Simulation summary

| compound | space group | system | functional | E_f [eV] |
|---|---|---|---|---|
| TiCu3Al2 | P63/mmc | neutral point defect V_{Al}, 48-atom supercell, referenced to the pure elements | MACE-MPA-0 (machine-learned potential) | 1.39 |